{"compound": "hexagonal gallium nitride", "system": "gallium-site niobium, charge +1, spin 1/2, about C1 symmetry, nucleus: Ga with 4 N at 1.94 to 1.97 Å, 3.29 Å from the atom with the most spin", "method": "DD-PBE0 on HSE06 geometries", "remark": "the isotropic part lacks core polarization", "gallium-69 contact hyperfine constant [MHz]": 84.5, "Ga-69 dipolar hyperfine constant A_dip (A∥ = A_iso + 2A_dip) [MHz]": 4.41}